Computed values

[DFT-PBEsol] CrScO₄ in I4₁/amd, no. 141 (remark: without LO-TO splitting): highest phonon wavenumber at q = 0 (without LO–TO splitting) = 898 cm⁻¹
[DFT-PBEsol] Hf3Ti2C5 in Immm (remark: without LO-TO splitting): highest phonon wavenumber at q = 0 (without LO–TO splitting) = 679 cm⁻¹
[SevenNet-0 (machine-learned potential)] Pt₃CoFe₂ in Cmmm, no. 65 (remark: without LO-TO splitting): highest phonon wavenumber at q = 0 (without LO–TO splitting) = 231 cm⁻¹
[DFT-PBEsol] Sc3ZnGa3Ge2 in P-62m (remark: without LO-TO splitting): highest phonon wavenumber at q = 0 (without LO–TO splitting) = 246 cm⁻¹
[DFT-PBEsol] Ru2PtGa3 in P4/mmm (remark: without LO-TO splitting): highest phonon wavenumber at q = 0 (without LO–TO splitting) = 235 cm⁻¹
[EAM (force field)] NiAgCu4Al2 in R3m (remark: without LO-TO splitting): highest phonon wavenumber at q = 0 (without LO–TO splitting) = 273 cm⁻¹
[EAM (force field)] Mo₈Ta in I4/mmm, no. 139 (remark: without LO-TO splitting): highest phonon wavenumber at q = 0 (without LO–TO splitting) = 252 cm⁻¹
[DFT-PBEsol] GaBiO₃ in Pnma, no. 62 (remark: without LO-TO splitting): highest phonon wavenumber at q = 0 (without LO–TO splitting) = 633 cm⁻¹
[PET-MAD-S 1.6 (machine-learned potential)] Y4AuAl3 in P4/mmm (remark: without LO-TO splitting): highest phonon wavenumber at q = 0 (without LO–TO splitting) = 241 cm⁻¹
[DFT-PBEsol] Ti₃Hf₂Ge₄ in P2₁/c, no. 14 (remark: without LO-TO splitting): highest phonon wavenumber at q = 0 (without LO–TO splitting) = 328 cm⁻¹
[Stillinger-Weber (force field)] Zn₄SSe₂Te in R3m, no. 160 (remark: without LO-TO splitting): highest phonon wavenumber at q = 0 (without LO–TO splitting) = 424 cm⁻¹
[MACE-MPA-0 (machine-learned potential)] Hg₂Cd₃SeTe₄ in Imm2, no. 44 (remark: without LO-TO splitting): highest phonon wavenumber at q = 0 (without LO–TO splitting) = 157 cm⁻¹
[DFT-PBEsol] CdSr₂PAs in Cmc2₁, no. 36 (remark: without LO-TO splitting): highest phonon wavenumber at q = 0 (without LO–TO splitting) = 259 cm⁻¹
[PET-OMat-S (machine-learned potential)] IrPdTe₃ in Cmc2₁, no. 36 (remark: without LO-TO splitting): highest phonon wavenumber at q = 0 (without LO–TO splitting) = 187 cm⁻¹
[DFT-PBEsol] GaFe₄Hf₅ in P4/mmm, no. 123 (remark: without LO-TO splitting): highest phonon wavenumber at q = 0 (without LO–TO splitting) = 236 cm⁻¹
[PET-OMat-S (machine-learned potential)] Bi₂Zn₂Ba in P-3m1, no. 164 (remark: without LO-TO splitting): highest phonon wavenumber at q = 0 (without LO–TO splitting) = 126 cm⁻¹